Simulation summary

## orthorhombic IrCu2Al (#65)
SevenNet-l3i5 (machine-learned potential) results
isotropic shear modulus μ (Hill approximation): 59.27 GPa
modulus of elasticity (Hill average): 160.7 GPa
ν (Hill average): 0.355
aggregate compressional wave velocity VP: 4.962 km s⁻¹
transverse wave speed cT in a polycrystalline solid: 2.350 km s⁻¹
Debye temperature from elastic wave velocities: 331.5 K

## C15 CaPd2
PET-OMat-S (machine-learned potential) results
isotropic shear modulus μ (Hill approximation): 35.73 GPa
modulus of elasticity (Hill average): 94.70 GPa
elastic stiffness c11: 123.1 GPa
elastic stiffness c12: 73.87 GPa
elastic stiffness c44: 45.85 GPa
ν (Hill average): 0.325

## orthorhombic In3Ga2AlP6 (#21), on the lattice of In3Ga2AlAs6
PET-OMAD-S (machine-learned potential) results
isotropic shear modulus μ (Hill approximation): 33.43 GPa
modulus of elasticity (Hill average): 79.40 GPa
ν (Hill average): 0.188
aggregate compressional wave velocity VP: 4.788 km s⁻¹
transverse wave speed cT in a polycrystalline solid: 2.969 km s⁻¹
Debye temperature from elastic wave velocities: 331.4 K

## Ga4P3As (Pm)
DFT (r2SCAN) results
isotropic shear modulus μ (Hill approximation): 54.96 GPa
modulus of elasticity (Hill average): 135.4 GPa
ν (Hill average): 0.232
estimated Vickers hardness (empirical correlation): 8.299 GPa
aggregate compressional wave velocity VP: 5.944 km s⁻¹